Q: What does r²SCAN+rVV10 give for orthorhombic TlI?
A: The per-axis rms displacement of Tl atoms from equilibrium at 298 K is 0.185 Å and the per-axis rms displacement of I atoms from equilibrium at 298 K is 0.156 Å.

Q: What does r2SCAN give for tetragonal intermetallic ZrFe4Al8 [I4/mmm]?
A: The per-axis rms displacement of Zr atoms from equilibrium at 298 K is 0.071 Å, the per-axis rms displacement of Fe atoms from equilibrium at 298 K is 0.061 Å and the per-axis rms displacement of Al atoms from equilibrium at 298 K is 0.073 Å.

Q: What does r2SCAN give for forsterite (Mg2SiO4) [Pnma]?
A: The per-axis rms displacement of Mg atoms from equilibrium at 298 K is 0.071 Å, the per-axis rms displacement of Si atoms from equilibrium at 298 K is 0.058 Å and the per-axis rms displacement of O atoms from equilibrium at 298 K is 0.071 Å.

Task: estimate the r2SCAN result for monoclinic AgCu4(AsO4)3 [C2/c].
Answer: per-axis rms displacement of Ag atoms from equilibrium at 298 K 0.131 Å, per-axis rms displacement of Cu atoms from equilibrium at 298 K 0.094 Å, per-axis rms displacement of As atoms from equilibrium at 298 K 0.075 Å and per-axis rms displacement of O atoms from equilibrium at 298 K 0.103 Å

Task: estimate the r2SCAN result for tetragonal Mg4In2N (magnesium indium nitride) [I41/amd].
Answer: per-axis rms displacement of Mg atoms from equilibrium at 298 K 0.102 Å, per-axis rms displacement of In atoms from equilibrium at 298 K 0.090 Å and per-axis rms displacement of N atoms from equilibrium at 298 K 0.082 Å

Q: What does r²SCAN+rVV10 give for Hg2WO4 [C2/c]?
A: The per-axis rms displacement of Hg atoms from equilibrium at 298 K is 0.123 Å, the per-axis rms displacement of W atoms from equilibrium at 298 K is 0.088 Å and the per-axis rms displacement of O atoms from equilibrium at 298 K is 0.113 Å.

Task: estimate the r2SCAN result for hexagonal intermetallic CaIn2 [P63/mmc].
Answer: per-axis rms displacement of Ca atoms from equilibrium at 298 K 0.110 Å and per-axis rms displacement of In atoms from equilibrium at 298 K 0.100 Å

Task: estimate the r2SCAN result for perovskite-type CdGeO3.
Answer: per-axis rms displacement of Cd atoms from equilibrium at 298 K 0.071 Å, per-axis rms displacement of Ge atoms from equilibrium at 298 K 0.054 Å and per-axis rms displacement of O atoms from equilibrium at 298 K 0.074 Å